Calculated properties

We ran HSE06 on the (010) surface of IrPdSi2 (space group P21/m) (5.3 Å film) and found that its electronic density of states near the Fermi level (within about 0.2 eV) is 0.271 states/eV per atom. We ran r²SCAN+SOC on the cubic BaIr2(001) surface (space group P4332, #212) (thickness t = 10.0 Å) and found that its electronic density of states near the Fermi level (within about 0.2 eV) is 0.639 states/eV per atom. We ran r²SCAN on the tetragonal LaRhPdSi2(100) surface (space group I-4m2, #119) (thickness t = 8.3 Å) and found that its electronic density of states near the Fermi level (within about 0.2 eV) is 0.464 states/eV per atom. When the (100) surface of Ba4Sr4Ca5 (space group I4/m) (14.8 Å film) is calculated with HSE06, the electronic density of states near the Fermi level (within about 0.2 eV) is 1.136 states/eV per atom. We ran HSE06 on a (100) film of Ca3Mg2Al7 (about 14 Å thick (on the ordered crystal's own axes)) (remark: doubtful: a label or description may not fit the structure that was computed) and found that its electronic density of states near the Fermi level (within about 0.2 eV) is 0.351 states/eV per atom. We ran PBEsol on rhombohedral WCo (space group R-3m, #166) and found that its electronic density of states near the Fermi level (within about 0.2 eV) is 1.088 states/eV per atom, its Fermi velocity averaged over the Fermi surface is 4.267 10⁵ m/s, its spin polarization ratio near the Fermi energy is -10.51 % and its highest spin moment of any atom is 0.506 Bohr magnetons. When the orthorhombic Mn6Rh5Pd(010) surface (space group Cmmm, #65) (thickness t = 12.7 Å) is calculated with PBEsol, the electronic density of states near the Fermi level (within about 0.2 eV) is 0.882 states/eV per atom, the spin polarization ratio near the Fermi energy is 37.39 % and the highest spin moment of any atom is 3.874 Bohr magnetons. We ran LDA on the (100) surface of U2Fe2Sn (space group P4/mbm) (10.8 Å film) and found that its electronic density of states near the Fermi level (within about 0.2 eV) is 1.587 states/eV per atom. When the trigonal Ag5Cu4(10-10) surface (space group P31m, #157) (thickness t = 4.1 Å) is calculated with r²SCAN (remark: doubtful), the electronic density of states near the Fermi level (within about 0.2 eV) is 0.367 states/eV per atom. When the tetragonal ZrCr2Al4(101) surface (space group I4/mmm, #139) (thickness t = 11.8 Å) is calculated with r²SCAN, the electronic density of states near the Fermi level (within about 0.2 eV) is 0.587 states/eV per atom. When the monoclinic Hf2Se3(010) surface (space group C2/c, #15) (thickness t = 5.6 Å) is calculated with r²SCAN (remark: doubtful), the electronic density of states near the Fermi level (within about 0.2 eV) is 0.619 states/eV per atom. We ran r²SCAN on tetragonal CoAu8 (space group I4/mmm, #139) (remark: not the ground state; doubtful: the run may have ended in a false, metastable or unconverged electronic or spin state) and found that its electronic density of states near the Fermi level (within about 0.2 eV) is 0.493 states/eV per atom, its spin polarization ratio near the Fermi energy is -46.43 % and its highest spin moment of any atom is 2.288 Bohr magnetons. We ran PBEsol on the hexagonal Zr3Ru2NiGa3(10-10) surface (space group P-62m, #189) (thickness t = 6.1 Å) and found that its electronic density of states near the Fermi level (within about 0.2 eV) is 0.677 states/eV per atom. We ran HSE06 on Pd2Au2Al (space group I4/mmm) and found that its electronic density of states near the Fermi level (within about 0.2 eV) is 0.261 states/eV per atom. When a (010) film of W5Ag (about 14 Å thick ({100} on the underlying cubic axes)) is calculated with HSE12s, the electronic density of states near the Fermi level (within about 0.2 eV) is 0.718 states/eV per atom. When a (0001) surface slab of Li (thickness ≈ 15 Å, Ag substituted for the outermost Li) is calculated with HSE06, the electronic density of states near the Fermi level (within about 0.2 eV) is 0.307 states/eV per atom. We ran r²SCAN+rVV10 on the hexagonal FePt2(10-10) surface (space group P-62m, #189) (thickness t = 12.7 Å) and found that its electronic density of states near the Fermi level (within about 0.2 eV) is 0.647 states/eV per atom, its spin polarization ratio near the Fermi energy is -54.46 % and its highest spin moment of any atom is 3.474 Bohr magnetons. We ran r²SCAN+D3(BJ) on the orthorhombic Zr2ZnSi(010) surface (space group Amm2, #38) (thickness t = 7.6 Å) and found that its electronic density of states near the Fermi level (within about 0.2 eV) is 0.711 states/eV per atom. When the (110) surface of Co2CuAl2 (space group I4/mmm) (8.0 Å film) is calculated with PBEsol, the electronic density of states near the Fermi level (within about 0.2 eV) is 0.719 states/eV per atom, the spin polarization ratio near the Fermi energy is -41.48 % and the highest spin moment of any atom is 1.227 Bohr magnetons. When the orthorhombic Mg2La3Pt2AuIn(010) surface (space group Amm2, #38) (thickness t = 13.2 Å) is calculated with r²SCAN+SOC, the electronic density of states near the Fermi level (within about 0.2 eV) is 0.764 states/eV per atom. When the (11-20) surface of SrCa8Pd6 (space group R-3) (8.6 Å film) is calculated with r²SCAN, the electronic density of states near the Fermi level (within about 0.2 eV) is 0.295 states/eV per atom. We ran r²SCAN on a (110) surface slab of FeCo5Al4 (slab thickness of about 8 Å) and found that its electronic density of states near the Fermi level (within about 0.2 eV) is 0.389 states/eV per atom, its spin polarization ratio near the Fermi energy is -1.51 % and its highest spin moment of any atom is 3.102 Bohr magnetons. We ran PBEsol on tetragonal Nb2VAu (space group P4/mmm, #123) and found that its electronic density of states near the Fermi level (within about 0.2 eV) is 0.893 states/eV per atom and its Fermi velocity averaged over the Fermi surface is 3.838 10⁵ m/s. We ran SOGGA on the tetragonal WCo2Al(110) surface (space group P4/mmm, #123) (thickness t = 7.6 Å) and found that its electronic density of states near the Fermi level (within about 0.2 eV) is 0.957 states/eV per atom. We ran r²SCAN on the tetragonal Mn2FeAl3(110) surface (space group P4/mmm, #123) (thickness t = 6.0 Å) and found that its electronic density of states near the Fermi level (within about 0.2 eV) is 0.506 states/eV per atom, its spin polarization ratio near the Fermi energy is -35.74 % and its highest spin moment of any atom is 3.471 Bohr magnetons. When the monoclinic Y6As5Bi(010) surface (space group C2/m, #12) (thickness t = 18.6 Å) is calculated with PBEsol, the electronic density of states near the Fermi level (within about 0.2 eV) is 0.190 states/eV per atom. When the monoclinic Sc5CO5(100) surface (space group C2/m, #12) (thickness t = 14.2 Å) is calculated with HSE06, the electronic density of states near the Fermi level (within about 0.2 eV) is 0.343 states/eV per atom. When the orthorhombic MgCoAs(110) surface (space group Pnma, #62) (thickness t = 10.1 Å) is calculated with PBEsol, the electronic density of states near the Fermi level (within about 0.2 eV) is 0.636 states/eV per atom, the spin polarization ratio near the Fermi energy is -16.31 % and the highest spin moment of any atom is 0.885 Bohr magnetons. When hexagonal TaRh3 (space group P63/mmc, #194) is calculated with r²SCAN+SOC, the electronic density of states near the Fermi level (within about 0.2 eV) is 0.651 states/eV per atom. We ran LDA on the α-Po(311) surface (thickness t = 5.0 Å) and found that its electronic density of states near the Fermi level (within about 0.2 eV) is 0.783 states/eV per atom. We ran optPBE-vdW on rhombohedral LiRuO3 (space group R-3c, #167) and found that its electronic density of states near the Fermi level (within about 0.2 eV) is 0.582 states/eV per atom. We ran PBEsol on the tetragonal LaFeCN(100) surface (space group P4/nmm, #129) (thickness t = 3.6 Å) (remark: doubtful) and found that its electronic density of states near the Fermi level (within about 0.2 eV) is 0.591 states/eV per atom.